LDA gives polar orthorhombic (Pca21) ZrO2 with 6.25% Ge on the cation sites, the dopants filling adjacent cation planes in turn, normal to the b axis (stress: 0, cell: Zr30Ge2O64, polarization switching: homogeneous, path: via tetragonal) (remark: the same calculation in r2SCAN+rVV10 missed its lab check; real films switch at far lower fields) an intrinsic coercive field from the path's steepest slope (forward) of 13.5 MV/cm and an intrinsic coercive field from the path's steepest slope (backward) of 13.4 MV/cm. PBEsol ΔSCF on r²SCAN+rVV10 geometries gives a surface Si atom (bonded to 3 O, and to O of the adsorbate; 1.8 Å below the adsorbate-free surface's top heavy atom) beside the adsorbed product of the step OH* + MeSO3H → O3SMe* + H2O on a-SiO2 (4.1 OH/nm²) (surface coverage 0.69 nm⁻²) (remark: its lab check passed, but had no case like this; one small patch, and a learned potential made the glass; the surface is metastable, as it has a lower form; the product may have lower forms) a core-level Si 2p3/2 binding energy (from the vacuum level of the adsorbate-free surface, calibrated to one measured line) of 109.07 eV and a core-level Si 2p3/2 binding-energy shift (relative to the substrate's own line) of 0.48 eV. B2GP-PLYP-D3(BJ)//ωB97X-D3(BJ) gives gaseous TaCl2 (name: tantalum dichloride) (remark: the doublet is spin-contaminated, so the true gap may differ much; a ground state's spin is unsure) an electronic energy of the doublet relative to the quartet of 0.13 eV. a mean-field microkinetic model on r²SCAN+rVV10//rev-vdW-DF2 (worse than guessing on published processes) gives thermal ALD of Mo on Mo(110) from Mo(PhMe)2, then HI, then H2 (doses: 10 Pa for 2 s then 100 Pa for 10 s then 100 Pa for 10 s, with 5 s purges) (remark: this model missed its lab check; the model has no sink for the precursor's carbon, so any that stays limits growth; no growth of Mo, with solid MoC favoured; that may be false, as this functional puts deposition too far uphill; the lack of growth may be false, as a ligand can't leave in the model) a net Mo growth per cycle (100 °C) of 0.00 atoms/nm². HSE06 (partly with r²SCAN force constants) + T-matrix and Boltzmann transport predicts that a Mo(Al) center in sapphire (alumina) (charge state 0, 3 unpaired spins, defect concentration 1e20 cm⁻³, isotropic average) (remark: the same calculation in r2SCAN missed its lab check; leaves out scattering by the defect's spin or reorientation) has a lattice thermal conductivity at 200 K of 48.9 W/(m K), a lattice thermal conductivity at 400 K of 21.6 W/(m K) and a lattice thermal conductivity at 600 K of 14.6 W/(m K). scalar-relativistic r²SCAN predicts that an isolated neutral S–Ar atom pair (state: lowest found, energy reference: free atoms) (remark: not checked against measurements) has an interaction energy (0.45 Å apart) of 939.1 eV, an interaction energy (0.5 Å apart) of 704.4 eV, an interaction energy (0.6 Å apart) of 428.4 eV, an interaction energy (0.7 Å apart) of 281.8 eV, an interaction energy (0.8 Å apart) of 191.5 eV and an interaction energy (0.9 Å apart) of 127.9 eV. r²SCAN with a full core hole predicts that an O atom (neighbours Zn at 2.02 Å (which has 3 O), Zn at 2.03 Å (5 O), In at 2.06 Å (5 O), In at 2.15 Å (5 O); 2.67 Å from the defect) at an O vacancy (charge 0; the missing O was bonded to 3 In and 1 Zn; nearest metals Zn at 1.8 Å, In at 2.0 Å, In at 2.5 Å, In at 2.7 Å and Zn at 2.8 Å) in amorphous In-Zn oxide (In:Zn = 1:1) (1 eV broadening, energy scale calibrated to ZnO's measured peak) (remark: such values missed their lab check; a learned potential made the glass) has an onset of the O K-edge absorption (where the cross-section reaches 0.25 Mb) of 531.65 eV, a centroid of the O K-edge absorption (over 528 to 548 eV) of 538.60 eV, a peak energy of the O K-edge absorption (1st of 3 peaks) of 533.4 eV, a peak energy of the O K-edge absorption (2nd of 3 peaks) of 535.3 eV and a peak energy of the O K-edge absorption (3rd of 3 peaks) of 538.5 eV. RPBE + Boltzmann transport gives ReBe2 (P6_3/mmc) (remark: the same calculation in r2SCAN missed its lab check) a phonon-limited resistivity at 673 K (along a) of 47.2 μΩ cm, a phonon-limited resistivity at 673 K (along c) of 32.4 μΩ cm and a phonon-limited resistivity at 673 K (averaged over directions) of 41.0 μΩ cm. r²SCAN+rVV10 with PBEsol's Born charges and ε∞ gives perovskite SrHfO3 with 2 N substituting for O and 1 O vacancy per 8 formula units (most favorable arrangement found, cell and ions relaxed, space group P1, pseudo-cubic axes with a ≤ b ≤ c, monodomain fixed-strain response at 0 K) (remark: this method missed its lab check) a lowest principal static permittivity of 23.4, a middle principal static permittivity of 26.2 and a highest principal static permittivity of 30.7. r²SCAN predicts that the Mg(Si)–Si(N) complex in beta-silicon nitride (charge -2, C1 but nearly Cs symmetry, local vibrational mode: the 3rd highest of 4 found about its light atoms, mostly of atoms other than the defect's Mg) (remark: further local modes may be missing; may lie within the host's longitudinal optical band) has a harmonic wavenumber of 1180 cm-1. binary-encounter-Bethe (BEB) theory on Hartree-Fock orbitals with an ωB97M-V threshold gives gaseous SiMeCl3 (name: trichloro(methyl)silane) (remark: not checked against measurements) an electron-impact ionization rate coefficient (Maxwellian electrons, kT = 2 eV) of 1.8e-16 m³/s, an electron-impact ionization rate coefficient (Maxwellian electrons, kT = 3 eV) of 2e-15 m³/s, an electron-impact ionization rate coefficient (Maxwellian electrons, kT = 5 eV) of 1.6e-14 m³/s and an electron-impact ionization rate coefficient (Maxwellian electrons, kT = 10 eV) of 9.4e-14 m³/s. r²SCAN gives a Ga atom (bonded to 5 O; to 4 O without the defect; 3.45 Å from the defect) at interstitial H (charge -1; as a hydroxyl; nearest metals Ga at 2.5 Å, In at 2.7 Å, Ga at 3.2 Å, In at 3.2 Å and Ga at 3.5 Å) in a-In–Ga–Zn–O with cation ratio In:Ga:Zn = 2:2:1 (remark: such values missed their lab check; a learned potential made the glass; it may ionize in a larger cell; metals trap two of the electrons, and in HSE06 such forms are almost never as stable as charge +1; includes a lasting rearrangement of the glass) a quadrupole coupling C_Q of ⁷¹Ga of -25.8 MHz and a field-gradient asymmetry η of 0.50. r²SCAN+rVV10 gives t-BaTiO3(001) (space group P4mm) between TiN(001) electrodes in short circuit (16 cation planes thick, ending in TiO2 below and BaO above, rock-salt TiN strained to fit the film, abrupt single-domain model, polarized away from the top interface) (remark: not checked against measurements) a mean out-of-plane polar cation-anion offset in the bulk of 0.14 Å. LDA gives polar orthorhombic (Pca21) ZrO2 with Lu on 6.25% of the cation sites and compensating vacancies on 1.56% of the O sites (stress-free, one quasi-random Zr30Lu2O63 cell, single domain, axis 1 the long one and 3 along the polarization as counted from fluorite) (remark: not checked against measurements) an elastic constant C44 of 80 GPa, an elastic constant C55 of 82 GPa and an elastic constant C66 of 116 GPa. r²SCAN gives an O atom (bonded to 1 In, 1 Ga and 1 Zn; 3.42 Å from the defect) at an O vacancy (charge +2; the missing O was bonded to 2 In and 2 Zn; nearest metals Zn at 2.1 Å, In at 2.3 Å, In at 2.4 Å, Zn at 2.6 Å and Ga at 3.2 Å) in a-InGaZnO4 (remark: such values missed their lab check; a learned potential made the glass) a quadrupole coupling C_Q of ¹⁷O of 5.05 MHz and a field-gradient asymmetry η of 0.52. r²SCAN gives interstitial Mo in zinc-blende GaP (F-43m) (remark: the spin is unsure; a lower state may be missing) a unpaired electrons (charge +2) of 2, a unpaired electrons (charge +1) of 1, a unpaired electrons (charge 0) of 0.0, a local moment on the Mo atom (charge +2, in its PAW sphere) of 1.35 μB and a local moment on the Mo atom (charge +1, in its PAW sphere) of 0.69 μB. r²SCAN gives H_i defect in amorphous Ga-Zn oxide, cation ratio Ga:Zn = 2:1 (charge +1, hydroxyl O bonded to Ga at 1.89 and 1.89 Å, next O at 1.45 Å from H) (remark: a learned potential made the glass; this method's wavenumbers just missed their lab check) a harmonic O-H stretch wavenumber of 2240 cm-1, a O-H bond length of 1.048 Å and a Bader charge of H of 0.63 e. LAK on r²SCAN geometries predicts that an O atom (bonded to 2 In and 1 Ga at 1.92 to 2.11 Å) in a-In–Ga–Zn–O with cation ratio In:Ga:Zn = 2:1:1 (quenched structure 4, no defects) (remark: such values missed their lab check; a learned potential made the glass) has a quadrupole coupling C_Q of ¹⁷O of 4.27 MHz. rev-vdW-DF2//r²SCAN+rVV10 predicts that the reaction La* + Cl* + CH3COOH(g) → La(CH3COO)* + HCl(g) at a top La atom (originally bonded to 8 Cl) on LaCl3(10-10) slab (periodic surface cell, 1.96 nm² in area) (remark: not checked against measurements) has a reaction energy of the ligand's uptake of -0.38 eV. r²SCAN (VASP) predicts that interstitial H at the triple Shockley stacking fault (5,3) on (0001) in silicon carbide (P6_3mc) (4H polytype, Zhdanov notation read towards the Si face, charge state +1) (remark: not checked against measurements; a relaxation didn't converge; uncertain by about 0.01 eV from the potential step across the fault) has a segregation energy (on the lowest site in or beside the fault, negative if bound, from the side of the polar fault on which the guest's energy is lower) of 0.074 eV. PBEsol on r²SCAN geometries gives B_Ta substitutional defect in amorphous TaN (unweighted average over sites) (remark: not checked against measurements; a learned potential made the glass) a substitution energy (against bulk B and bulk Ta) of 1.85 eV. HSE06 on r²SCAN geometries gives an O atom (bonded to 4 Zn at 1.90 to 2.05 Å) in a-In–Ga–Zn–O with cation ratio In:Ga:Zn = 1:1:4 (quenched structure 3, no defects) (remark: such values missed their lab check; a learned potential made the glass) a quadrupole coupling C_Q of ¹⁷O of 2.78 MHz. HSE06-D3//r²SCAN+rVV10 gives dicobalt hexacarbonyl tert-butylacetylene adsorbed on bare Ge(100), with buckled dimers (p(2×2)) (coverage 0.78 per nm², intact) (remark: the same calculation in r2SCAN+rVV10 missed its lab check; partly dissociated, with a bond stretched by over 18%) an adsorption energy (negative if bound) of -1.91 eV. r²SCAN+rVV10 gives Ti-doped layered hexagonal GaN with charge-compensating cation vacancies (Ti on 18.8%, vacancies on 6.25% of cation sites), layers held flat (fully relaxed, single Ga36Ti9N48 SQS) a volume per cation site of 21.95 Å³ and a c/a ratio of 1.362. r²SCAN predicts that cubic CsHgCl3 (r2SCAN-relaxed structure) (remark: without dispersion, so weakly bound layers or chains may lie too far apart; its Fermi surface is small, so slight doping could change this greatly; it has a gap, or nearly one, in some functional, so may be no metal) has a mean Fermi velocity of 3.73 ×10⁵ m/s. HSE06 gives a Si vacancy near the interface of SiO2 on the polar faces of 4H-SiC (model 4) (within the 4H-SiC layer, 3.8 Å from its C-polar (000-1) face adjoining SiO2 at interface 2, site bonded to 4 C) (remark: one site in one model; the defect moves or rebonds away from this site) a net spin moment (charge state +1) of 1 μB, a shortest distance across the vacancy, C-C (charge state +1) of 1.57 Å and a largest Hirshfeld spin of one atom, on C (charge state +1) of 0.53 μB. B3LYP-D4/C-PCM predicts that the first transition state in the aqueous cleavage of the Si-Cl bond of Si(OSiH3)2(OH)-Cl (a cluster model of SiO2 with leftover Cl) by water (helped by HF) (3 further explicit waters, etchant at 1 mol/L, associative path; at this point: Si-O forms and H transfer) has a Si-Cl distance (bond to the leaving group) of 2.173 Å, a magnitude of the imaginary frequency of 134 cm-1, a Si-O distance (forming bond) of 2.310 Å and an angle between the forming bond and the bond to the leaving group of 178 degrees. GGA-PBEsol gives Ge-doped t-Hf0.5Zr0.5O2 (P42/nmc, 6.25% Ge on cation sites) (Hf15Zr15Ge2O64 SQS supercell, one configuration, matched to the polar phase's (001) plane at -2% biaxial strain, own lowest-energy orientation) (remark: the same calculation in r2SCAN+rVV10 missed its lab check) a mean static permittivity (at fixed strain) of 39.9, a static permittivity normal to the film (at fixed strain, with its fourfold axis in the film's plane) of 53.6, a lowest principal static permittivity (at fixed strain) of 20.3, a middle principal static permittivity (at fixed strain) of 44.9 and a highest principal static permittivity (at fixed strain) of 54.5. r²SCAN predicts that a single Zn impurity atom in low-density glassy SiO2 (0 charge state, average over supercells) (remark: not checked against measurements; the glass is a bond-switching model) has a barrier to migrate 10 Å from its lowest site of 0.30 eV. optB88-vdW//r²SCAN+rVV10 gives the reaction [C4H9O3P]H* + MoO2Cl2 → [C4H9O3P]MoO2Cl* + HCl at a full inhibitor layer of butylphosphonic acid (bound by BuPO3H2 + OH* → PC4H10O3* + H2O; 3.4 per nm²) on amorphous MoO3 with 4.1 OH per nm² (a model of molybdenum's native oxide) (1.46 nm² cell) (remark: not checked against measurements; from a constrained structure, not a true saddle; one patch of a glass that a learned potential made) a transition-state energy (relative to the separated reactants) of -0.28 eV and an activation barrier (from the adsorbed state) of 0.45 eV. HSE06 on r²SCAN geometries gives a Zn atom (bonded to 5 O; 3.37 Å from the defect) at interstitial H (charge +1; as a hydroxyl; nearest metals Zn at 2.4 Å, In at 2.5 Å, In at 2.6 Å, In at 2.7 Å and In at 2.7 Å) in a-In–Ga–Zn–O with cation ratio In:Ga:Zn = 4:1:1 (remark: such values missed their lab check; a learned potential made the glass) a quadrupole coupling C_Q of ⁶⁷Zn of 41.0 MHz. r²SCAN ΔSCF on r²SCAN+rVV10 geometries gives a surface O atom (bonded to 3 Hf, and to Al of the adsorbate; 2.9 Å below the adsorbate-free surface's top heavy atom) beside intact adsorbed AlMe2(OiPr) on amorphous HfO2 with 6.7 OH per nm² (coverage 0.84 per nm²) (remark: its lab check passed, but had no case like this; one small patch, and a learned potential made the glass) a core-level O 1s binding energy (from the vacuum level of the adsorbate-free surface, calibrated to one measured line) of 535.22 eV, a core-level O 1s binding-energy shift (relative to the substrate's own line) of 0.87 eV, an initial-state part of the O 1s shift (relative to the substrate's own line) of 0.62 eV and a final-state (screening) part of the O 1s shift (relative to the substrate's own line) of 0.25 eV.